First-principles data

## ordered W0.5Mo0.5Se2 [Pmma], ultrathin sheet, 1 layer thick
PBE+D3(BJ) results
direction-averaged hole mass m_h (harmonic mean): 0.547 m0

## Be6STe5 [Cm]
GGA-PBEsol results
theoretical electronic band gap: 1.70 eV

## ordered Zr0.5Ti0.5S1.5Se0.5 [P3m1], As substituting for Se (As_Se), 1/4 substitution
SevenNet-l3i5 (machine-learned potential) results
remark: doubtful: it includes the strain energy of another functional's geometry
substitution energy E_sub: 1.49 eV

## Sr2Pt2Cd [Immm], (100) surface, 4.5 Å film
GGA-PBEsol results
work function φ: 3.15 eV